Calculated properties

formula & system & method & remark & log10 of an upper bound on the high-pressure rate constant in s⁻¹ (200 °C) & log10 of an upper bound on the high-pressure rate constant in s⁻¹ (300 °C) & log10 of an upper bound on the high-pressure rate constant in s⁻¹ (400 °C) \\
\hline
gas-phase reaction GaMe2(OtBu) → GaMe(OtBu) + Me & - & a collision-limit estimate on ωB97M-V//PBE0-D3(BJ) & not checked against measurements & -15.9 & -9.9 & -5.7 \\
gas-phase reaction BMe(OMe)2 → BMe(OMe) + OMe & - & a collision-limit estimate on ωB97M(2)//PBE0-D3(BJ) & not checked against measurements & -42.6 & -31.8 & -24.2 \\
gas-phase reaction AlCl3(SMe2) → AlCl3 + Me2S & - & a collision-limit estimate on ωB97M(2)//PBE0-D3(BJ) & not checked against measurements & 4.6 & 7.0 & 8.6 \\
the gas-phase reaction ZnHCl → ZnCl + H & - & a collision-limit estimate on CCSD(T)//PBE0-D3(BJ) & not checked against measurements & -21.2 & -14.6 & -10.0 \\
gas-phase reaction PH2(SH) → PH2 + SH & - & a collision-limit estimate on r2SCAN-D4//PBE0-D3(BJ) & not checked against measurements & -12.3 & -7.1 & -3.5 \\
gas-phase reaction SnCl4(NHMe2) → SnCl4 + HNMe2 & - & a collision-limit estimate on ωB97M(2)//PBE0-D3(BJ) & not checked against measurements & 9.3 & 10.8 & 11.9 \\
gas-phase reaction Y(guan)3 → Y(guan)2 + guan & guan: N,N'-diisopropyl-2-dimethylamidoguanidinato & a collision-limit estimate on ωB97M-V//PBE0-D3(BJ) & not checked against measurements; the functionals disagree widely & -34.3 & -24.3 & -17.3 \\
gas-phase reaction MoCp(CO)2(NO) → Mo(CO)2(NO) + Cp & - & a collision-limit estimate on PBE0-D3(BJ) & not checked against measurements & -32.4 & -23.0 & -16.5 \\
gas-phase reaction WCl5(NEtMe) → WCl5 + NEtMe & - & a collision-limit estimate on PBE0-D3(BJ) & not checked against measurements; spin-orbit coupling is treated only roughly & -1.8 & 1.9 & 4.5 \\
the gas-phase reaction In(CF3)Cl2 → InCl2 + CF3 & - & a collision-limit estimate on PBE0-D3(BJ) & not checked against measurements & -5.2 & -1.1 & 1.7 \\
the gas-phase reaction ZnCl2(C2H4) → ZnCl2 + C2H4 & - & a collision-limit estimate on CCSD(T)//PBE0-D3(BJ) & not checked against measurements; a ligand is only loosely held & 12.0 & 12.7 & 13.1 \\
gas-phase reaction La(iPr-amd)3 → La(iPr-amd)2 + iPr-amd & iPr-amd: N,N'-diisopropylacetamidinato & a collision-limit estimate on ωB97M-V//PBE0-D3(BJ) & not checked against measurements; the functionals disagree widely & -32.3 & -22.8 & -16.1 \\
the gas-phase reaction Si(NMe2)(OiPr)3 → Si(NMe2)(OiPr)2 + OiPr & - & a collision-limit estimate on CCSD(T)//PBE0-D3(BJ) & not checked against measurements & -37.5 & -27.3 & -20.1 \\
gas-phase reaction V(OMe)4 → V(OMe)3 + OMe & - & a collision-limit estimate on r2SCAN-D4//PBE0-D3(BJ) & not checked against measurements & -20.0 & -13.1 & -8.3 \\
gas-phase reaction Zr(NMe2)2 → Zr(NMe2) + NMe2 & - & a collision-limit estimate on PBE0-D3(BJ) & not checked against measurements; a ground state's spin is unsure & -22.0 & -14.8 & -9.7 \\
gas-phase reaction Cu(hfac)2(py) → Cu(hfac)2 + pyridine & hfac: hexafluoroacetylacetonato, py: pyridine & a collision-limit estimate on r2SCAN-D4//PBE0-D3(BJ) & not checked against measurements & 9.9 & 11.3 & 12.3 \\